ordered In₀.₅Al₀.₅P [P4̄m2, #115], Au_{Al} center
functional: hybrid DFT (HSE06)
remark: this charge state isn't settled
distance from the Au atom to its nearest neighbour, P (charge -2): 2.45 Å
displacement of the Au atom from the lattice site (charge -2): 0.02 Å